Computed values

Ti3ON3 (#217) by r²SCAN → formation energy from the elements -2.08 eV per atom
Mg3Nb15Sn2 (#115) by r²SCAN → net spin moment 0.00 μB per atom